{"formula": "LiCaGa", "sg": "P-6m2", "case": "-1.6% biaxial strain in the (0001) plane", "xc": "r2SCAN meta-GGA", "remark": "doubtful", "mean density of states in a window of roughly ±0.2 eV centred on E_F [states/eV per atom]": 0.802, "total energy per atom referenced to zero strain [meV atom⁻¹]": 3.332}
{"formula": "CoGe", "sg": "Pnma, no. 62", "xc": "r2SCAN meta-GGA", "mean density of states in a window of roughly ±0.2 eV centred on E_F [states/eV per atom]": 0.689}
{"formula": "Hg₃Te₂S", "sg": "I4/mmm, no. 139", "case": "at p = 3 GPa", "xc": "r²SCAN+rVV10", "mean density of states in a window of roughly ±0.2 eV centred on E_F [states/eV per atom]": 0.444}
{"formula": "TiVO4", "case": "sheet", "xc": "WC", "mean density of states in a window of roughly ±0.2 eV centred on E_F [states/eV per atom]": 0.548, "spin polarisation near the Fermi level [%]": 99.99, "maximum atom-resolved spin moment [μ_B]": 0.766}
{"formula": "Cd2PbP2", "sg": "P-4m2", "xc": "SCAN", "mean density of states in a window of roughly ±0.2 eV centred on E_F [states/eV per atom]": 0.380}
{"formula": "PbSrTa₂O₆", "sg": "P4/mmm, no. 123", "case": "+0.75% biaxial strain parallel to (110)", "xc": "DFT (PBEsol)", "mean density of states in a window of roughly ±0.2 eV centred on E_F [states/eV per atom]": 0.364, "total energy per atom referenced to zero strain [meV atom⁻¹]": 1.200, "mean in-plane normal stress in the tension-positive convention [GPa]": 1.881}
{"formula": "PdAu₂Cu₃Sn₂", "sg": "Pm, no. 6", "xc": "DFT (PBE)", "mean density of states in a window of roughly ±0.2 eV centred on E_F [states/eV per atom]": 0.289}
{"formula": "Y₂Ru₃Ni", "sg": "R3̄m, no. 166", "xc": "DFT (PBEsol)", "mean density of states in a window of roughly ±0.2 eV centred on E_F [states/eV per atom]": 0.723}
{"formula": "NiSi₂", "sg": "Fm3̄m, no. 225", "case": "under uniaxial strain of -1.5% in the [110] direction", "xc": "DFT (PBE)", "mean density of states in a window of roughly ±0.2 eV centred on E_F [states/eV per atom]": 0.303, "average Fermi velocity [10⁵ m/s]": 6.750, "total energy per atom referenced to zero strain [meV atom⁻¹]": 1.153, "uniaxial tensile stress (negative in compression) [GPa]": -1.976}
{"formula": "MoFeGe", "sg": "P6̄2m, no. 189", "xc": "DFT (PBEsol)", "remark": "not the ground state", "mean density of states in a window of roughly ±0.2 eV centred on E_F [states/eV per atom]": 0.959, "spin polarisation near the Fermi level [%]": 3.60, "maximum atom-resolved spin moment [μ_B]": 1.534}
{"formula": "VMo₃SeTe₇", "case": "ultrathin sheet", "xc": "rev-vdW-DF2", "mean density of states in a window of roughly ±0.2 eV centred on E_F [states/eV per atom]": 0.382}
{"formula": "TiNbAlC", "sg": "P-3m1", "case": "+3.6% uniaxial strain along [0001]", "xc": "r2SCAN meta-GGA", "mean density of states in a window of roughly ±0.2 eV centred on E_F [states/eV per atom]": 0.285, "total energy per atom referenced to zero strain [meV atom⁻¹]": 14.56, "uniaxial tensile stress (negative in compression) [GPa]": 9.192}
{"formula": "PtPd₅", "sg": "Pmmm, no. 47", "xc": "DFT (PBEsol)", "mean density of states in a window of roughly ±0.2 eV centred on E_F [states/eV per atom]": 2.098}
{"formula": "IrCu", "sg": "P-6m2", "case": "on the lattice of NiCu", "xc": "SCAN", "mean density of states in a window of roughly ±0.2 eV centred on E_F [states/eV per atom]": 0.814, "average Fermi velocity [10⁵ m/s]": 4.147}
{"formula": "Zr3CN2", "sg": "P-3m1", "case": "+1.5% biaxial strain in the (11-20) plane, other dimensions held", "xc": "DFT (PBE)", "mean density of states in a window of roughly ±0.2 eV centred on E_F [states/eV per atom]": 0.319}
{"formula": "ordered Ga₀.₇₅Al₀.₂₅As₀.₂₅Sb₀.₇₅", "sg": "P3m1, no. 156", "case": "+2% biaxial strain parallel to (101̄0)", "xc": "DFT (PBEsol)", "mean density of states in a window of roughly ±0.2 eV centred on E_F [states/eV per atom]": 0.035}
{"formula": "InAuSb₂", "sg": "R3m, no. 160", "xc": "DFT (PBE)", "mean density of states in a window of roughly ±0.2 eV centred on E_F [states/eV per atom]": 0.661, "average Fermi velocity [10⁵ m/s]": 5.724, "G_VRH [GPa]": 3.55, "polycrystalline Young's modulus (Hill) [GPa]": 10.38, "elastic constant C11 [GPa]": 54.63, "elastic constant C12 [GPa]": 42.87}
{"formula": "SnCdS₂", "sg": "P4mm, no. 99", "xc": "vdW-DF-cx", "remark": "doubtful", "mean density of states in a window of roughly ±0.2 eV centred on E_F [states/eV per atom]": 0.193}
{"formula": "Ni2Ge", "sg": "P63/mmc", "xc": "PW91", "mean density of states in a window of roughly ±0.2 eV centred on E_F [states/eV per atom]": 0.645}
{"formula": "HfMo₂CN₂", "sg": "P3m1, no. 156", "xc": "DFT (PBEsol)", "mean density of states in a window of roughly ±0.2 eV centred on E_F [states/eV per atom]": 0.495}
{"formula": "AuCu₄In₃", "sg": "P6̄m2, no. 187", "xc": "optB88-vdW", "mean density of states in a window of roughly ±0.2 eV centred on E_F [states/eV per atom]": 0.320}
{"formula": "Al", "sg": "R-3c", "xc": "PW91", "mean density of states in a window of roughly ±0.2 eV centred on E_F [states/eV per atom]": 0.418}
{"formula": "Zn3GeTe", "sg": "Pmmm", "xc": "SCAN", "mean density of states in a window of roughly ±0.2 eV centred on E_F [states/eV per atom]": 0.292}
{"formula": "Pt₄Ni₂Ge₂Si", "sg": "Amm2, no. 38", "case": "(001) in-plane biaxial strain of -3%, no out-of-plane cell relaxation", "xc": "DFT (PBEsol)", "mean density of states in a window of roughly ±0.2 eV centred on E_F [states/eV per atom]": 0.218, "total energy per atom referenced to zero strain [meV atom⁻¹]": 38.23, "mean in-plane normal stress in the tension-positive convention [GPa]": -15.73}